DFT (PBEsol) predicts that ZnAgAsO4 (I-4) (+1.5% biaxial strain in the (001) plane, other dimensions held) (remark: without LO-TO splitting) has a top zone-centre optical mode of 784 cm^-1.
DFT (PBEsol) gives Al4Rh3Ru (Pmmm) (remark: without LO-TO splitting) a top zone-centre optical mode of 360 cm^-1.
PET-MAD-S 1.6 (machine-learned potential) gives SnInCu10 (C2/m) (-2.4% biaxial strain in the (010) plane, other dimensions held) (remark: without LO-TO splitting) a top zone-centre optical mode of 258 cm^-1.
DFT (PBEsol) predicts that Nb2TaMoC2 (P3m1) (remark: without LO-TO splitting) has a top zone-centre optical mode of 655 cm^-1.
PET-OMat-S (machine-learned potential) gives LaBaS2F (P4/nmm) (+1% biaxial strain in the (100) plane) (remark: without LO-TO splitting) a top zone-centre optical mode of 349 cm^-1.
r2SCAN meta-GGA gives ordered In1.5Al0.5Se3 (R3) (-0.75% biaxial strain in the (0001) plane) (remark: without LO-TO splitting) a top zone-centre optical mode of 259 cm^-1.
DFT (PBEsol) gives CdMg2CaO4 (Cmmm) (+3% biaxial strain in the (001) plane, other dimensions held) (remark: without LO-TO splitting) a top zone-centre optical mode of 523 cm^-1.
PET-MAD-S 1.6 (machine-learned potential) gives Cu3Rh2 (R-3m) (+1% biaxial strain in the (0001) plane) (remark: without LO-TO splitting) a top zone-centre optical mode of 242 cm^-1.
PET-OMAD-S (machine-learned potential) predicts that PdAuZn (I4mm) (+1.5% biaxial strain in the (001) plane) (remark: without LO-TO splitting) has a top zone-centre optical mode of 196 cm^-1.
PET-OMat-S (machine-learned potential) gives CuCoW2 (Pmm2) (remark: without LO-TO splitting) a top zone-centre optical mode of 241 cm^-1.
DFT (PBEsol) predicts that Pd3FeZn2 (P4/mmm) (on the lattice of Pd3FeCu2) (remark: without LO-TO splitting) has a top zone-centre optical mode of 231 cm^-1.
vdW-DF2 gives Au3SF2 (Immm) (remark: without LO-TO splitting) a top zone-centre optical mode of 234 cm^-1.
DFT (PBEsol) predicts that Heusler ZrPd2Al (Fm-3m) (remark: without LO-TO splitting) has a top zone-centre optical mode of 243 cm^-1.
r2SCAN+rVV10 predicts that In2ZrH6 (P-3m1) (remark: without LO-TO splitting) has a top zone-centre optical mode of 1368 cm^-1.
PET-OMat-S (machine-learned potential) predicts that Hg2MgSTe2 (P3m1) (remark: without LO-TO splitting) has a top zone-centre optical mode of 238 cm^-1.
HSE03 predicts that Sc2S (P4/nmm) (remark: without LO-TO splitting) has a top zone-centre optical mode of 350 cm^-1.
PET-MAD-S 1.6 (machine-learned potential) gives V3Ta2HfC6 (P4/mmm) (remark: without LO-TO splitting) a top zone-centre optical mode of 712 cm^-1.
DFT (PBEsol) predicts that GaAl5P3As3 (Pmm2) (remark: without LO-TO splitting) has a top zone-centre optical mode of 434 cm^-1.
HSE12 gives Zr3Y (P4/mmm) (remark: without LO-TO splitting) a top zone-centre optical mode of 185 cm^-1.
r2SCAN meta-GGA predicts that Mn2La4Ca2ON (I4/mmm) (remark: without LO-TO splitting) has a top zone-centre optical mode of 364 cm^-1.
HSE06 hybrid DFT gives PbMn3 (P6_3/mmc) (remark: without LO-TO splitting) a top zone-centre optical mode of 201 cm^-1.
r2SCAN+D3(BJ) predicts that AgLaOSe (P4/nmm) (remark: without LO-TO splitting) has a top zone-centre optical mode of 441 cm^-1.
PET-OMAD-S (machine-learned potential) gives CuAuSrGe2 (I-4m2) (remark: without LO-TO splitting) a top zone-centre optical mode of 212 cm^-1.
r2SCAN meta-GGA gives Sr3La4O9 (R32) (on the lattice of Ba3La4O9) (remark: without LO-TO splitting) a top zone-centre optical mode of 557 cm^-1.
HSE06 hybrid DFT gives AlMo5 (Cmmm) (remark: without LO-TO splitting) a top zone-centre optical mode of 325 cm^-1.
DFT (PBEsol) predicts that Al2In3P2Sb3 (R3m) (+3% uniaxial strain along [1-100]) (remark: without LO-TO splitting) has a top zone-centre optical mode of 402 cm^-1.
DFT (PBEsol) gives MoWSi (Pmmn) (remark: without LO-TO splitting) a top zone-centre optical mode of 432 cm^-1.
DFT (PBEsol) gives Pd3Se2 (R32) (at 10 GPa) (remark: without LO-TO splitting) a top zone-centre optical mode of 263 cm^-1.
HSE06 hybrid DFT predicts that CdSe (R3m) (-1% uniaxial strain along [1-100]) (remark: without LO-TO splitting) has a top zone-centre optical mode of 199 cm^-1.
DFT (PBEsol) gives Ta3WCo2 (Fmm2) (-0.75% biaxial strain in the (001) plane) (remark: without LO-TO splitting) a top zone-centre optical mode of 364 cm^-1.
PET-MAD-S 1.6 (machine-learned potential) gives SnCdRbCsCl6 (R3) (remark: without LO-TO splitting) a top zone-centre optical mode of 262 cm^-1.
SevenNet-l3i5 (machine-learned potential) predicts that Mg2TaAlB8 (P6/mmm) (remark: without LO-TO splitting) has a top zone-centre optical mode of 849 cm^-1.